First-principles data

Compound & Case & Method & Remark & Result \\
\hline
amorphous In-Zn-O with In:Zn = 1:5 & Zn atom (neighbours O at 1.98, 1.99 and 2.00 Å; H at 1.71 Å; nearest metal Zn at 3.00 Å; 1.71 Å from the defect) at an O vacancy holding one H (charge -1; as H on metal; the missing O was bonded to 4 Zn; nearest metals Zn at 1.8 Å, Zn at 1.9 Å, Zn at 2.4 Å, Zn at 2.6 Å and Zn at 3.2 Å) & HSE06 on r²SCAN geometries & such values missed their lab check; a learned potential made the glass; it may ionize in a larger cell; metals trap two of the electrons, and in HSE06 such forms are almost never as stable as charge +1 & C_Q(⁶⁷Zn) -12.9 MHz; asymmetry parameter η of the electric field gradient tensor 0.57 \\
amorphous InGaZnO_x (In/Ga/Zn molar ratio 1/1/4) & Zn atom (bonded to 4 O; 3.45 Å from the defect) at an O vacancy (charge 0; the missing O was bonded to 1 Ga and 3 Zn; nearest metals Zn at 1.5 Å, Ga at 1.6 Å, Zn at 2.2 Å, Zn at 2.6 Å and Zn at 2.8 Å) & HSE06 on r²SCAN geometries & such values missed their lab check; a learned potential made the glass; includes a lasting rearrangement of the glass & C_Q(⁶⁷Zn) 15.3 MHz \\
amorphous In-Zn-O with In:Zn = 1:2 & Zn atom (bonded to 4 O; 3.72 Å from the defect) at interstitial H (charge -1; as a hydroxyl; nearest metals Zn at 2.5 Å, Zn at 2.5 Å, In at 2.5 Å, Zn at 2.6 Å and Zn at 2.8 Å) & r2SCAN & such values missed their lab check; a learned potential made the glass; metals trap two of the electrons, and in HSE06 such forms are almost never as stable as charge +1 & C_Q(⁶⁷Zn) 13.1 MHz; asymmetry parameter η of the electric field gradient tensor 0.88 \\
amorphous InGaZnO4 with a low mass density of 4.75 g cm⁻³ & Zn atom (bonded to 4 O; 3.17 Å from the defect) at an O vacancy holding one H (charge +1; as H on metal; the missing O was bonded to 3 In; nearest metals In at 1.9 Å, In at 2.1 Å, In at 2.1 Å, Zn at 3.2 Å and Zn at 3.4 Å) & HSE06 on r²SCAN geometries & such values missed their lab check; a learned potential made the glass & C_Q(⁶⁷Zn) 28.0 MHz \\
amorphous InGaZnO_x (In/Ga/Zn molar ratio 1/1/2) & Zn atom (bonded to 4 O and 1 H; to 4 O without the defect; 2.06 Å from the defect) at interstitial H (charge -1; as H on metal; nearest metals Ga at 1.6 Å, Zn at 2.1 Å, Ga at 2.6 Å, Zn at 2.7 Å and Ga at 3.1 Å) & HSE06 on r²SCAN geometries & such values missed their lab check; a learned potential made the glass; usually not the lowest form at this charge & C_Q(⁶⁷Zn) 16.8 MHz \\
amorphous InGaZnO_x (In/Ga/Zn molar ratio 1/3/6) & Zn atom (bonded to 4 O; 3.74 Å from the defect) at an O vacancy (charge 0; the missing O was bonded to 1 In, 2 Ga and 1 Zn; nearest metals Ga at 1.7 Å, Ga at 1.7 Å, Zn at 1.8 Å, In at 2.7 Å and Ga at 3.2 Å) & r2SCAN & such values missed their lab check; a learned potential made the glass & C_Q(⁶⁷Zn) 15.5 MHz; asymmetry parameter η of the electric field gradient tensor 0.74 \\
amorphous In-Ga-Zn oxide (In:Ga:Zn = 5:1:6) & Zn atom (bonded to 4 O; 3.81 Å from the defect) at an O vacancy (charge +2; the missing O was bonded to 1 In, 1 Ga and 2 Zn; nearest metals Zn at 2.0 Å, Ga at 2.1 Å, In at 2.3 Å, Zn at 2.8 Å and Zn at 3.0 Å) & LAK on r²SCAN geometries & such values missed their lab check; a learned potential made the glass; the sign means little, as η is near 1 & C_Q(⁶⁷Zn) -21.8 MHz \\
amorphous In-Zn-O with In:Zn = 1:3 & Zn atom (bonded to 4 O; to 5 O without the defect; 2.45 Å from the defect) at an O vacancy (charge +2; the missing O was bonded to 2 In and 2 Zn; nearest metals Zn at 1.8 Å, Zn at 2.4 Å, In at 2.6 Å, Zn at 2.6 Å and In at 2.7 Å) & LAK on r²SCAN geometries & such values missed their lab check; a learned potential made the glass & C_Q(⁶⁷Zn) 22.1 MHz \\
amorphous InGaZnO_x (In/Ga/Zn molar ratio 1/3/2) & Zn atom (bonded to 4 O; 2.44 Å from the defect) at interstitial H (charge -1; as H on metal; nearest metals Zn at 1.7 Å, Zn at 1.7 Å, Zn at 2.4 Å, Zn at 3.1 Å and In at 3.1 Å) & HSE06 on r²SCAN geometries & such values missed their lab check; a learned potential made the glass; usually not the lowest form at this charge & C_Q(⁶⁷Zn) 16.4 MHz \\
amorphous InGaZnO_x (In/Ga/Zn molar ratio 2/1/2) & Zn atom (with a share of the trapped electrons; neighbours O at 1.94, 2.01 and 2.03 Å; nearest metal In at 2.53 Å; 4.33 Å from the defect) at interstitial H (charge -1; as a hydroxyl; nearest metals Zn at 2.6 Å, In at 2.7 Å, In at 2.7 Å, Zn at 2.9 Å and In at 2.9 Å) & r2SCAN & such values missed their lab check; a learned potential made the glass; it may ionize in a larger cell; metals trap two of the electrons, and in HSE06 such forms are almost never as stable as charge +1 & C_Q(⁶⁷Zn) 15.8 MHz; asymmetry parameter η of the electric field gradient tensor 0.41 \\
amorphous InGaZnO_x (In/Ga/Zn molar ratio 4/1/1) & Zn atom (bonded to 4 O at 1.90 to 2.39 Å), defect-free, melt-quenched sample 1 & r²SCAN with semicore states & such values missed their lab check; a learned potential made the glass & C_Q(⁶⁷Zn) 34.6 MHz \\
amorphous InGaZnO_x (In/Ga/Zn molar ratio 3/1/2) & Zn atom (bonded to 4 O at 1.97 to 2.05 Å), defect-free, melt-quenched sample 2 & r²SCAN with semicore states & such values missed their lab check; a learned potential made the glass & C_Q(⁶⁷Zn) 17.2 MHz \\
amorphous Ga-Zn-O with Ga:Zn = 2:1 & Zn atom (neighbours O at 1.91, 1.92, 2.01 and 2.04 Å; nearest metal Zn at 2.73 Å; 3.79 Å from the defect) at interstitial H (charge +1; as a hydroxyl; nearest metals Ga at 2.4 Å, Ga at 2.5 Å, Zn at 2.8 Å, Zn at 2.9 Å and Zn at 3.3 Å) & LAK on r²SCAN geometries & such values missed their lab check; a learned potential made the glass; includes a lasting rearrangement of the glass & C_Q(⁶⁷Zn) 32.9 MHz; asymmetry parameter η of the electric field gradient tensor 0.25 \\
amorphous Ga-Zn oxide (Ga:Zn = 1:5) & Zn atom (bonded to 5 O; 3.73 Å from the defect) at an O vacancy (charge 0; the missing O was bonded to 1 Ga and 2 Zn; nearest metals Ga at 1.6 Å, Zn at 1.7 Å, Zn at 2.4 Å, Zn at 2.8 Å and Zn at 2.8 Å) & r2SCAN & such values missed their lab check; a learned potential made the glass & C_Q(⁶⁷Zn) 19.0 MHz; asymmetry parameter η of the electric field gradient tensor 0.61 \\
amorphous InGaZnO_x (In/Ga/Zn molar ratio 4/2/3) & Zn atom (bonded to 3 O and 1 H; to 4 O without the defect; 1.82 Å from the defect) at an O vacancy holding one H (charge +1; as H on metal; the missing O was bonded to 2 In and 2 Zn; nearest metals Zn at 1.8 Å, Zn at 1.9 Å, In at 2.0 Å, In at 2.6 Å and In at 3.7 Å) & LAK on r²SCAN geometries & such values missed their lab check; a learned potential made the glass & C_Q(⁶⁷Zn) 21.7 MHz \\
amorphous InGaZnO_x (In/Ga/Zn molar ratio 2/1/1) & Zn atom (bonded to 4 O; 3.89 Å from the defect) at an O vacancy (charge +2; the missing O was bonded to 3 In and 1 Zn; nearest metals In at 2.1 Å, In at 2.4 Å, Zn at 2.5 Å, In at 2.8 Å and Zn at 3.1 Å) & LAK on r²SCAN geometries & such values missed their lab check; a learned potential made the glass; includes a lasting rearrangement of the glass; the sign means little, as η is near 1 & C_Q(⁶⁷Zn) -41.6 MHz \\
amorphous In-Zn oxide (In:Zn = 1:1) & Zn atom (bonded to 4 O; 3.42 Å from the defect) at interstitial H (charge +1; as a hydroxyl; nearest metals Zn at 2.5 Å, Zn at 2.5 Å, In at 2.8 Å, In at 2.9 Å and In at 3.1 Å) & LAK on r²SCAN geometries & such values missed their lab check; a learned potential made the glass & C_Q(⁶⁷Zn) -16.3 MHz \\
amorphous InGaZnO_x (In/Ga/Zn molar ratio 2/2/1) & Zn atom (bonded to 5 O; 2.75 Å from the defect) at interstitial H (charge +1; as a hydroxyl; nearest metals In at 2.5 Å, In at 2.7 Å, In at 2.7 Å, In at 2.7 Å and Zn at 2.7 Å) & r2SCAN & such values missed their lab check; a learned potential made the glass; includes a lasting rearrangement of the glass & C_Q(⁶⁷Zn) -13.9 MHz; asymmetry parameter η of the electric field gradient tensor 0.33 \\